SiGe3 (space group I-42d)
functional: DFT-HSE06
computed smallest direct gap: 1.218 eV

wolframite-type gallium tantalate (space group P2/c), +1.2% isotropic strain within the (001) plane
functional: GW (G0W0 from HSE06)
computed smallest direct gap: 6.006 eV

Al2GaBAs4 (space group P3m1)
functional: r2SCAN50
computed smallest direct gap: 2.908 eV

Sn5S2SeTe2 (space group C2/m)
functional: B3LYP+SOC
computed smallest direct gap: 0.469 eV

AuSr2P (space group R3m)
functional: DFT-HSE06
computed smallest direct gap: 1.054 eV

CaCu2SiS4 (space group I-42m), -0.8% uniaxial strain along [100]
functional: GW (G0W0 from r2SCAN)
computed smallest direct gap: 2.815 eV

InSbS3 (space group Cmc21)
functional: HISS
computed smallest direct gap: 1.959 eV

TiLi2Na2O4 (space group C2/m)
functional: DFT-HSE06
computed smallest direct gap: 4.235 eV

Bi4SeTe5 (space group R-3m), +1.6% axial strain along [1-100] at fixed cross-section
functional: r2SCAN+rVV10
computed smallest direct gap: 0.499 eV

Au2N2C2SO (space group Pm), in the unit cell of Ag2N2C2SO
functional: rev-vdW-DF2
computed smallest direct gap: 2.068 eV

PbGe2Br6 (space group C2/m)
functional: DD-RSH-CAM
computed smallest direct gap: 3.574 eV

Al2Ga4N3P3 (space group C222)
functional: DFT-HSE06
computed smallest direct gap: 0.364 eV

Sr3BaCl4I4 (space group I4mm)
functional: DFT-r2SCAN
computed smallest direct gap: 3.427 eV

SnB2TiO6 (space group R-3), -0.8% isotropic strain within the (11-20) plane
functional: r2SCAN+rVV10
computed smallest direct gap: 2.105 eV

HP-bismuth oxide, (10-10) plane strained biaxially by +1.6%, remaining dimensions unchanged
functional: DFT-r2SCAN
computed smallest direct gap: 2.149 eV
lab value: unstrained Bi2O3 (β, tetragonal, P-421c): band gap 2.58 eV

ZnGeIn4O8 (space group R3m)
functional: HISS
computed smallest direct gap: 1.990 eV